Simulation summary

Calculations on a shorted capacitor of tetragonal (P4mm) PbTiO3 (001) between Ru-ended RuAl(001) electrodes (16 cation planes thick, ending in TiO2 below and PbO above, CsCl-type RuAl strained to fit the film, abrupt single-domain model, polarized away from the top interface, at the interface that the polarization points toward) with r2SCAN+rVV10 (remark: not checked against measurements; the electrode is strained by up to 8.0%) yield an interfacial O–Ru contact density (O in the film, Ru in the electrode) of 13.3 per nm², a smallest interatomic separation between film-side O and electrode-side Ru of 2.13 angstrom, a mean contact distance d(O_film–Ru_electrode) of 2.13 angstrom, an interfacial Ti–Ru contact density (Ti in the film, Ru in the electrode) of 26.6 per nm², a smallest interatomic separation between film-side Ti and electrode-side Ru of 2.69 angstrom and a mean contact distance d(Ti_film–Ru_electrode) of 2.69 angstrom.